Computed values

r²SCAN+SOC gives W on the Ag site (W_Ag) in B11 TiAg [No. 129] (1 of 16 replaced) a substitution energy of 2.41 eV. GGA-PBEsol predicts that Fe3AlSi2 (iron aluminum silicide) [No. 191] has a lattice constant a of 4.898 Å, a lattice constant c of 3.765 Å, a density of 5.322 g/cm³, a mean distance to the nearest neighbour of 2.370 Å and a mean distance from Al to its 6 nearest neighbours of 2.449 Å. mBEEF predicts that the (100) facet of CaAuCuGe2 (calcium gold copper germanide) [No. 119] (10.6 Å thick film) has a density of states within about 0.2 eV of the Fermi level of 0.429 states/eV per atom. r²SCAN predicts that Bi on the P site (Bi_P) in orthorhombic tungsten phosphide (1 of 16 replaced) has a lattice constant a of 5.785 Å, a lattice constant b of 3.312 Å, a lattice constant c of 6.264 Å, a mean distance from the doped site to its 8 nearest neighbours of 2.767 Å and a change in volume per atom of 3.212 %. r²SCAN predicts that neutral antisite Te on the In sublattice (Te_In) in BaIn2Te4 (barium indium telluride) [No. 97] (28 atoms/cell) (remark: doubtful) has a computed widest gap near the Fermi level of 0.338 eV. GGA-PBEsol predicts that Ga on the Co site (Ga_Co) in ScCo4Al intermetallic [No. 216] (1 of 16 replaced) (remark: doubtful) has a net spin moment of the cell of 12.49 μB. r²SCAN predicts that a neutral vacant Zn site (Va_Zn) (site 1 of 2) in MgZn3O4 (magnesium zinc oxide) [No. 139] (40 atoms/cell) has a mean outward shift of the defect site's first shell of neighbours of 0.164 Å and a largest shift of a host atom of 0.170 Å. GGA-PBEsol gives the (0001) facet of Au2Zn3 intermetallic [No. 164] (10.6 Å thick film) a surface energy of 1.07 J/m². MS1 predicts that ZrVNi [Amm2] has a density of states within about 0.4 eV of the Fermi level of 1.129 states/eV per atom. r²SCAN gives Ti2FeIn intermetallic [No. 2] a computed band gap of 0.00 eV. HSE predicts that neutral interstitial Cd (Cd_i) in Cs2CaCd2Te4 (cesium calcium cadmium telluride) [No. 12] (pure-element reservoirs, 36-atom supercell) has a formation energy of 1.47 eV. LDA predicts that the (110) surface of CoPt3 [Pmmm] (4.4 Å film) has a largest spin moment on one atom of 2.011 μB. r²SCAN gives Bi on the Sb site (Bi_Sb) in InAlPSb [No. 156] (25% Bi-doped) a lattice constant a of 4.230 Å, a lattice constant c of 7.111 Å, a mean distance from the doped site to its 4 nearest neighbours of 2.760 Å and a change in volume per atom of 1.022 %. r²SCAN predicts that a neutral vacant Ni site (Va_Ni) in Mg2Rh5NiB2 (magnesium rhodium nickel boride) [No. 127] (pure-element reservoirs, 40-atom supercell) has a formation energy of 1.26 eV. GGA-PBEsol predicts that neutral interstitial Zn (Zn_i) in Zr4Zn2In5 intermetallic [No. 10] (pure-element reservoirs, 33-atom supercell) has a formation energy of 0.87 eV. r²SCAN+SOC gives Cs2TlVSe4 [I-42m] a mean electron effective mass of 1.44 electron masses. rVV10 predicts that an isolated sheet of WSnS2Te2 [No. 8] (N = 3 layers) (remark: doubtful) has a work function of 5.36 eV. GGA-PBEsol predicts that Sr on the Ca site (Sr_Ca) in CaSc2Pt3 intermetallic [No. 123] (1 of 4 replaced) has a density of states within about 0.4 eV of the Fermi level of 0.507 states/eV per atom. r²SCAN predicts that the (110) facet of CoCu2Al4 intermetallic [No. 12] (7.9 Å thick film) has a surface energy of 1.25 J/m². MACE-MPA-0 (machine-learned potential) predicts that CoPt5 [Cmmm] has a bulk modulus of 256 GPa. GGA-PBEsol gives Pb on the Al site (Pb_Al) (next to 3 Ag, 6 Al and 3 Co) in Co2AgAl2 intermetallic [No. 160] (1 of 14 replaced) a density of states within about 0.4 eV of the Fermi level of 0.823 states/eV per atom, a spin polarisation near the Fermi level of -36.77 %, a net spin moment of the cell of 11.34 μB and a largest spin moment on one atom of 1.358 μB. PET-MAD-S 1.6 (machine-learned potential) predicts that the (10-10) facet of Y3RuAl3Sn2 intermetallic [No. 189] (18.6 Å thick film) has a surface energy of 1.24 J/m². optB86b-vdW+U+SOC predicts that a sheet of U4O8BrCl3 (remark: doubtful: it includes the strain energy of another functional's geometry) has an energy of mixing from UO2Br and UO2Cl as such sheets of -0.694 meV/atom. GGA-PBEsol predicts that a slab cut parallel to the (110) plane of TiCo2Si (titanium cobalt silicide) (approx. thickness 8 Å, Rh instead of the outermost Co) has a mean distance to the nearest neighbour of 2.435 Å, a height between the outermost atoms of 6.531 Å and a distance from a replaced site to the nearest atom of the rest of the film of 2.441 Å. GGA-PBEsol predicts that Nb4WSi3 (niobium tungsten silicide) [No. 140] has a computed band gap of 0.00 eV. r²SCAN+SOC predicts that neutral antisite Mo on the Zn sublattice (Mo_Zn) in MoZn3 intermetallic [No. 221] (32-site supercell, μ_Zn at the Zn-rich limit) has a formation energy of 1.85 eV. r²SCAN gives PtNi2Cu3Al6 [Fmm2] a lattice constant a of 5.899 Å, a lattice constant b of 5.919 Å and a lattice constant c of 17.57 Å. r²SCAN gives Nb2WSi2 (niobium tungsten silicide) [No. 127] a volume of 15.3 Å³ per atom. r²SCAN predicts that Ga4Al4N7P [No. 8] has a lattice constant a of 21.73 Å, a lattice constant b of 3.230 Å and a lattice constant c of 5.600 Å. EAM (force field) gives CoNiCu2 [P-6m2] an elastic constant C44 of 47.90 GPa, a Poisson's ratio (Hill average) of 0.294, a longitudinal speed of sound in a polycrystal of 4.950 km/s, a transverse speed of sound in a polycrystal of 2.675 km/s and an elastic Debye temperature of 393.7 K. HSE predicts that neutral antisite Zn on the Bi sublattice (Zn_Bi) in Pd6ZnBi intermetallic [No. 123] (32 atoms/cell) has a density of states within about 0.4 eV of the Fermi level of 0.555 states/eV per atom. r²SCAN+SOC predicts that Pt on the Rh site (Pt_Rh) (site 2 of 3) in La2Rh4AgAs3 (lanthanum rhodium silver arsenide) [No. 21] (1 of 12 replaced) has a density of states within about 0.4 eV of the Fermi level of 0.548 states/eV per atom.